Calculations on a Ga atom (bonded to 5 O; 3.88 Å from the defect) at an O vacancy holding two H (charge 0; as two H on metals; the missing O was bonded to 3 Zn; nearest metals Zn at 1.6 Å, Zn at 2.1 Å, Zn at 2.3 Å, Zn at 3.1 Å and In at 3.7 Å) in amorphous InGaZnO4 (cooled at 270 K/ps) with HSE06 on r2SCAN geometries (remark: such values missed their lab check; a learned potential made the glass) yield a ⁷¹Ga NMR quadrupolar coupling parameter C_Q of 10.0 MHz.
With LAK on r2SCAN geometries, we obtain for a Ga atom (bonded to 5 O; 3.09 Å from the defect) at an O vacancy holding one H (charge -1; as H on metal; the missing O was bonded to 3 Ga; nearest metals Ga at 1.6 Å, Ga at 1.6 Å, Ga at 2.1 Å, Ga at 3.3 Å and Ga at 3.4 Å) in Ga$_{2}$O$_{3}$ in the amorphous phase (remark: such values missed their lab check; a learned potential made the glass; metals trap two of the electrons, and in HSE06 such forms are almost never as stable as charge +1; the sign means little, as η is near 1) a ⁷¹Ga NMR quadrupolar coupling parameter C_Q of -9.9 MHz.